hybrid DFT (HSE06) predicts that a (100)-oriented tetragonal Ta-Pt compound TaPt₄ surface (space group I4/m) (12.5 Å thick film) has a density of states within about 0.2 eV of the Fermi energy of 0.463 states/eV per atom.

hybrid DFT (HSE06) predicts that trigonal Pt-Ni-Cu-Al compound PtNi₃Cu₂Al₄ (space group P3m1) has a density of states within about 0.2 eV of the Fermi energy of 0.389 states/eV per atom.

DFT (LDA) predicts that orthorhombic Mg-Ir-Cu compound Mg₃Ir₂Cu (space group Cmmm) has a density of states within about 0.2 eV of the Fermi energy of 0.231 states/eV per atom.

DFT (LDA) gives a film, in (100) orientation, of tantalum vanadium carbide Ta₃V₂C₅ (roughly 9 Å in thickness, corresponding to a {211} face of the cubic parent) a density of states within about 0.2 eV of the Fermi energy of 0.397 states/eV per atom.

hybrid DFT (HSE06) gives the (110) surface of CoNi2B (space group Cmcm) (12.9 Å film) a density of states within about 0.2 eV of the Fermi energy of 0.278 states/eV per atom, a spin polarization near the Fermi level of -8.63 % and a highest spin moment of any atom of 2.144 Bohr magnetons.

optB88-vdW predicts that a film, in (112̄0) orientation, of calcium niobium boride CaNbB₄ (ca. 8 Å thick) has a density of states within about 0.2 eV of the Fermi energy of 0.406 states/eV per atom.

DFT (r2SCAN) predicts that a film, in (100) orientation, of Sc₃SiSe (about 15 Å thick, orientation given in the ordered crystal's axes, with gallium in place of the outermost scandium) has a density of states within about 0.2 eV of the Fermi energy of 0.646 states/eV per atom.

HSE03 predicts that a (101)-oriented tetragonal lanthanum cobalt antimonide LaCoSb₂ surface (space group P4/nmm) (4.0 Å thick film) has a density of states within about 0.2 eV of the Fermi energy of 0.212 states/eV per atom, a spin polarization near the Fermi level of 8.50 % and a highest spin moment of any atom of 1.922 Bohr magnetons.

DFT (r2SCAN) predicts that the (10-10) surface of RuCoCu (space group P-3m1) (8.9 Å film) has a density of states within about 0.2 eV of the Fermi energy of 0.793 states/eV per atom, a spin polarization near the Fermi level of -18.57 % and a highest spin moment of any atom of 2.043 Bohr magnetons.

hybrid DFT (HSE06) gives a (101̄0)-oriented hexagonal Zr-Ti-Sn compound ZrTiSn surface (space group P6̄2m) (6.4 Å thick film) a density of states within about 0.2 eV of the Fermi energy of 1.079 states/eV per atom.

DFT-PBEsol predicts that a (101)-oriented tetragonal Pt-Ni-Ag compound Pt₄NiAg surface (space group P4/mmm) (8.0 Å thick film) has a density of states within about 0.2 eV of the Fermi energy of 1.456 states/eV per atom, a spin polarization near the Fermi level of -28.83 % and a highest spin moment of any atom of 0.851 Bohr magnetons.

DFT (r2SCAN) gives a (101̄0)-oriented hexagonal chromium monogermanide surface (space group P6/mmm) (10.0 Å thick film) a density of states within about 0.2 eV of the Fermi energy of 0.673 states/eV per atom.

DFT (r2SCAN) gives the (010) surface of TiRh2 (space group Cmmm) (11.8 Å film) a density of states within about 0.2 eV of the Fermi energy of 0.818 states/eV per atom.

DFT (r2SCAN) gives a (101)-oriented tetragonal La₃Cu₄P₄O₂ surface (space group I4/mmm) (7.9 Å thick film) a density of states within about 0.2 eV of the Fermi energy of 0.242 states/eV per atom.

DFT-PBEsol gives the (10-10) surface of CoMoAs2 (space group P63/mmc) (8.9 Å film) a density of states within about 0.2 eV of the Fermi energy of 0.784 states/eV per atom.

hybrid DFT (HSE06) predicts that a (100)-oriented tetragonal magnesium iridium silicide Mg₂Ir₂Si surface (space group P4/mbm) (6.1 Å thick film) has a density of states within about 0.2 eV of the Fermi energy of 0.405 states/eV per atom.

DFT (LDA) predicts that the (100) surface of ZrPd3 (space group I4/mmm) (5.9 Å film) has a density of states within about 0.2 eV of the Fermi energy of 0.750 states/eV per atom.

DFT-PBEsol gives a (101̄0)-oriented hexagonal Zr-Ir-Ni-Zn compound Zr₃IrNi₂Zn₃ surface (space group P6̄2m) (12.2 Å thick film) a density of states within about 0.2 eV of the Fermi energy of 0.810 states/eV per atom.

WC predicts that orthorhombic lanthanum ruthenium iron silicide La₂RuFeSi₄ (space group Amm2) has a density of states within about 0.2 eV of the Fermi energy of 0.566 states/eV per atom.

rev-vdW-DF2 gives a film, in (001) orientation, of Sc-Zr compound ScZr₈ (ca. 9 Å thick) a density of states within about 0.2 eV of the Fermi energy of 1.867 states/eV per atom.

DFT (r2SCAN) gives a (010)-oriented orthorhombic Ti-Pt compound Ti₂Pt₃ surface (space group Cmcm) (9.5 Å thick film) a density of states within about 0.2 eV of the Fermi energy of 0.717 states/eV per atom.

N12 predicts that the (101) surface of Y2CoAl4Ge2 (space group I4/mmm) (8.0 Å film) has a density of states within about 0.2 eV of the Fermi energy of 0.642 states/eV per atom.

DFT-PBEsol gives a film, in (100) orientation, of Mn-Hg compound Mn₂Hg₅ (approx. thickness 10 Å, Ag instead of the outermost Hg) a density of states within about 0.2 eV of the Fermi energy of 0.594 states/eV per atom, a spin polarization near the Fermi level of -34.01 % and a highest spin moment of any atom of 3.958 Bohr magnetons.

DFT (r2SCAN) predicts that a (110)-oriented tetragonal Mn-Fe-Pt-Ni compound Mn₂FePtNi₂ surface (space group P4mm) (5.8 Å thick film) has a density of states within about 0.2 eV of the Fermi energy of 0.502 states/eV per atom and a highest spin moment of any atom of 4.289 Bohr magnetons.